Computed values

We ran HISS + one-dimensional multiphonon theory with HSE06 coupling on a N dopant on an O site in monoclinic hafnium oxide in P2₁/c (O site, CN = 3 (Hf), d_avg = 2.08 Å, M = 1 μB (q = +2), 0 μB (q = +1), metastable at q = +1) (remark: it has rearranged away from the named sites; one charge is never the lowest (negative U); the host also self-traps holes; other routes probably dominate; depends on where the coupling is taken; such values missed their lab check badly, and real capture can be far faster) and found that its direct multiphonon hole capture cross-section at 300 K, charge state +1 is 3.1e-20 cm².